First-principles data

ordered Ga0.75Al0.25As (Cm) (+1% biaxial strain in the (001) plane, other dimensions held) was studied in GFN1-xTB (tight binding) (remark: without LO-TO splitting), where its maximum zone-center phonon frequency (no LO-TO splitting) equals 310 cm^-1. Within PBE0, ordered GeS0.5Te0.5 (Cm) (+2% biaxial strain in the (001) plane) is found to have a computed E_g (direct) of 1.676 eV.